First-principles data

Within optB86b-vdW, Ta2Co (I4/mcm) is found to have a DOS near E<sub>F</sub> (about ±0.4 eV) of 0.923 states/eV per atom. ordered Hf<sub>0.25</sub>Ti<sub>0.25</sub>Zr<sub>1.5</sub>Pd (I4mm) was studied in r2SCAN-L, where its DOS near E<sub>F</sub> (about ±0.4 eV) equals 0.757 states/eV per atom and its mixing enthalpy with respect to P4mm HfZr<sub>3</sub>Pd<sub>2</sub> and P4mm TiZr<sub>3</sub>Pd<sub>2</sub> equals 3.891 meV per atom. Within LAK, tetragonal hafnium niobium vanadium germanide (Hf4NbVGe4) (P4/m) is found to have a DOS near E<sub>F</sub> (about ±0.4 eV) of 0.472 states/eV per atom. Within HISS, a neutral H interstitial in CaNi<sub>5</sub> (P6/mmm) (supercell of 36 atoms) is found to have a DOS near E<sub>F</sub> (about ±0.4 eV) of 0.215 states/eV per atom, a spin polarization around the Fermi energy of -16.51 %, a total spin moment per cell of 21.57 μ_B and a largest on-site spin moment of 0.929 μ_B. Within HSEsol, a neutral Mo vacancy in Mo3Ru (Pm-3n) (32-atom cell) is found to have a DOS near E<sub>F</sub> (about ±0.4 eV) of 0.806 states/eV per atom. Zn substituting for Co (5-fold site) in YCo2Ge2 (Cmme) (1 in 12) was studied in r2SCAN meta-GGA, where its DOS near E<sub>F</sub> (about ±0.4 eV) equals 0.608 states/eV per atom. Cd substituting for Al (site 6 of 10) in AgAl5 (P3m1) (1 in 40) was studied in HSE06 hybrid DFT, where its DOS near E<sub>F</sub> (about ±0.4 eV) equals 0.319 states/eV per atom. Mn substituting for Nb in Nb3Te4 (P63/m) (1 in 18) was studied in r2SCAN meta-GGA, where its DOS near E<sub>F</sub> (about ±0.4 eV) equals 0.399 states/eV per atom, its spin polarization around the Fermi energy equals -9.08 %, its total spin moment per cell equals 3.818 μ_B and its largest on-site spin moment equals 4.151 μ_B. A Sb-on-Si substitution in Y<sub>2</sub>PtSi<sub>3</sub> (P6/mmm) (1-in-12 replacement) was studied in r2SCAN+SOC, where its DOS near E<sub>F</sub> (about ±0.4 eV) equals 0.302 states/eV per atom. Within DFT (PBEsol), Al substituting for Zn in SrAu3Zn2 (P6/mmm) (1 in 12) is found to have a DOS near E<sub>F</sub> (about ±0.4 eV) of 0.403 states/eV per atom. Within DFT (PBEsol), a Ca-on-La substitution in LaRuCo<sub>2</sub> (R3m) (1-in-8 replacement) is found to have a DOS near E<sub>F</sub> (about ±0.4 eV) of 1.059 states/eV per atom, a spin polarization around the Fermi energy of -28.94 %, a total spin moment per cell of 18.81 μ_B and a largest on-site spin moment of 1.191 μ_B. Within HSE06 hybrid DFT, Cd substituting for Pd (site 4 of 5) in Mg3Pd12Ga (P4/mmm) (1 in 24) is found to have a DOS near E<sub>F</sub> (about ±0.4 eV) of 0.529 states/eV per atom.